First-principles data

compound & case & method & remark & product-state length of the new N-Sn bond [Å] & product-state length of the new H-O bond [Å] \\
\hline
clean rutile SnO2(110) surface & ligand transfer O* + Hacnac → O-H* + acnac* (acnac = 4-iminopent-2-en-2-olate), which hands acnac to a top Sn atom (originally bonded to 5 O), A = 1.29 nm² per surface cell & r2SCAN+rVV10 & sensitive to the slab's thickness & 2.16 & 0.97 \\